formula, symmetry, functional, resistivity–mean free path product along the worst axis [×10⁻¹⁶ Ω m²]
Zr2Cu2In, Cmmm, DFT (r2SCAN), 36.6
V2ReSi, Ama2, DFT (r2SCAN), 12.4
BiIn2SnSe4, P2/m, r2SCAN+rVV10, 28.0
SmRh2Sn4, Pnma, DFT (r2SCAN), 104